First-principles data

methylated amorphous SiO2 (a model of SiOCH), with 2.8 Si-CH3 and 1.4 OH per nm², carrying the product of O-H* + RuCp2 → O-Ru(C5H5)* + CpH, reaction Ru(C5H5)* + H2 → RuH(C5H5)* + H* (with that H on an atom that held the fragment), lateral cell area 1.45 nm², under 10 Pa of gas by transition-state theory on r2SCAN+rVV10 (remark: not checked against measurements; one patch of a glass that a learned potential made; the product can fall back, so it assumes a further step that takes 1 s; the slab may have a lower form) → log₁₀ of the net reaction rate per surface site (s⁻¹) at 150 °C, side reactions ignored -16.1, log₁₀ of the net reaction rate per surface site (s⁻¹) at 250 °C, side reactions ignored -14.9, log₁₀ of the net reaction rate per surface site (s⁻¹) at 350 °C, side reactions ignored -14.2, log₁₀ of the net reaction rate per surface site (s⁻¹) at 450 °C, side reactions ignored -13.6
pristine Ru(0001), reaction HfCl4 → HfCl3* + Cl* at a full inhibitor layer of ethanol (bound by EtOH → C2H5O* + ½ H2; 5.7 per nm²), less one molecule per cell,, lateral cell area 1.57 nm², under 10 Pa of gas by transition-state theory on rev-vdW-DF2//r2SCAN+rVV10 (remark: not checked against measurements; a higher saddle may lie on the way; an unconfirmed saddle; the inhibitors move aside, over an unknown barrier; with estimated vibrations) → log₁₀ of the net reaction rate per surface site (s⁻¹) at 150 °C, side reactions ignored 4.1, log₁₀ of the net reaction rate per surface site (s⁻¹) at 250 °C, side reactions ignored 4.0, log₁₀ of the net reaction rate per surface site (s⁻¹) at 350 °C, side reactions ignored 3.8
β-Si3N4(0001) surface with OH and NH densities of 6.0 and 6.0 nm⁻², respectively, reaction O-H* + MoCl5 → O-MoCl4* + HCl, lateral cell area 1.50 nm², under 10 Pa of gas by transition-state theory on r2SCAN+rVV10 (remark: this method missed its lab check on sticking probabilities; a higher saddle may lie on the way; includes a surface proton's move; the slab has a lower form) → log₁₀ of the net reaction rate per surface site (s⁻¹) at 150 °C, side reactions ignored -5.2, log₁₀ of the net reaction rate per surface site (s⁻¹) at 250 °C, side reactions ignored -1.8, log₁₀ of the net reaction rate per surface site (s⁻¹) at 350 °C, side reactions ignored -0.7, log₁₀ of the net reaction rate per surface site (s⁻¹) at 450 °C, side reactions ignored -0.6
amorphous Al2O3 with 7.2 OH per nm², reaction O-H* + MoOF4 → O-MoOF3* + HF at a full inhibitor layer of aniline (bound by aniline + OH* → C6H6N* + H2O; 4.5 per nm²), 1.11 nm² cell, gas at 10 Pa by transition-state theory on rev-vdW-DF2//r2SCAN+rVV10 (remark: not checked against measurements; from a constrained structure, not a true saddle; includes a rearrangement of the surface; one patch of a glass that a learned potential made; other bonds change too; the slab has a lower form; the true top may be higher; with estimated vibrations) → log₁₀ of the net reaction rate per surface site (s⁻¹) at 250 °C, side reactions ignored -17.9, log₁₀ of the net reaction rate per surface site (s⁻¹) at 400 °C, side reactions ignored -14.1, log₁₀ of the net reaction rate per surface site (s⁻¹) at 550 °C, side reactions ignored -11.7